Simulation summary

r²SCAN run on Ge₂Sb₂Se₂Te₃ (Cm, monoclinic), +1% uniaxial strain along [100] finished: longest Sb bond length in the first coordination shell = 3.333 Å, average strain perpendicular to the loading direction = -0.078 %
PBE+D3(BJ) run on Sb₂Se₃ (Pnma, orthorhombic), -1% biaxial strain in the (100) plane finished: longest Sb bond length in the first coordination shell = 3.076 Å, relative change in the (100) interplanar spacing = 0.997 %
PBE run on GaIn₄PSb₄ (Cm, monoclinic), -1% biaxial strain in the (010) plane finished: longest Sb bond length in the first coordination shell = 2.864 Å, relative change in the (010) interplanar spacing = 0.674 %
PBE run on InCuCoSb (Pmn2₁, orthorhombic) finished: longest Sb bond length in the first coordination shell = 2.732 Å
PBE run on In4SbBi3 (Pmma) finished: longest Sb bond length in the first coordination shell = 3.077 Å
PBE+D3(BJ) run on SbAs₇ (Pm, monoclinic), +1% biaxial strain in the (100) plane finished: longest Sb bond length in the first coordination shell = 2.696 Å, relative change in the (100) interplanar spacing = -0.893 %
PBE run on GaInAsSb (Pmm2, orthorhombic), -2.4% uniaxial strain along [100] finished: longest Sb bond length in the first coordination shell = 2.807 Å, average strain perpendicular to the loading direction = 0.556 %
PBEsol run on In₃PSb₂ (Imm2, orthorhombic), -1.5% uniaxial strain along [100] finished: longest Sb bond length in the first coordination shell = 2.821 Å, average strain perpendicular to the loading direction = 0.415 %